Calculated properties

With r²SCAN+rVV10, we obtain for a slab model of the tetragonal Hf₀.₅Zr₀.₅O₂ (001) surface (P42/nmc, free-standing, 6 cation layers) (indexing cell: 3.6 × 3.6 × 5.2 Å, cation order: alternating Hf/Zr planes, H₂O coverage: 4 per 26 Å² cell on each face) (remark: not checked against measurements; it may have no barrier to the lower form; some molecules are loosely bound and turn easily; sensitive to the arrangement of H; only metastable) an average Bader charge on the cations of cation plane 1, counting from the surface of higher vacuum energy of 2.67 e, an average Bader charge on the cations of cation plane 2, counting from the surface of higher vacuum energy of 2.68 e, an average Bader charge on the cations of cation plane 3, counting from the surface of higher vacuum energy of 2.68 e, an average Bader charge on the cations of cation plane 4, counting from the surface of higher vacuum energy of 2.68 e, an average Bader charge on the cations of cation plane 5, counting from the surface of higher vacuum energy of 2.68 e and an average Bader charge on the cations of cation plane 6, counting from the surface of higher vacuum energy of 2.67 e.